Within r2SCAN meta-GGA, cesium manganese triiodide (CsMnI₃) (P6₃/mmc) is found to have a formation energy of -1.25 eV/atom. ZrNi₃ (P6₃/mmc) was studied in DFT (PBE), where its formation energy equals -0.48 eV/atom.